Task: estimate the LAK result for Si$_2$GeC (space group Cm).
Answer: density of states within about 0.2 eV of the Fermi level 0.279 states/eV per atom and mean Fermi velocity 8.872 10⁵ m/s

Task: estimate the PET-OMat-S (machine-learned potential) result for Ag$_6$S$_2$Se (space group I4/mmm).
Answer: lowest optical phonon at the zone centre (negative if imaginary) -49.63 cm⁻¹